{"formula": "(010) orthorhombic ordered BaGe0.5Si0.5 surface", "sg": "Amm2, No. 38", "case": "10.0 Å thick", "xc": "MACE-MPA-0 (machine-learned potential)", "surface formation energy [J/m^2]": 0.62}
{"formula": "(001) MnP-type palladium monogermanide surface", "sg": "Pnma, No. 62", "case": "6.2 Å thick", "xc": "PBEsol", "surface formation energy [J/m^2]": 1.41}